Computed values

According to PBEsol, the point defect $\mathrm{P_{In}}$ in indium(III) arsenide (charge +2) has a distance from P to As (the 4 nearest As) of 2.40 Å.
At the r2SCAN level, the point defect $\mathrm{P_{Al}}$ in aluminum arsenide (neutral) shows a distance from P to As (the 4 nearest As) of 2.53 Å and a stretching force constant between P and As (the 4 nearest As) of 2.7 eV/Å².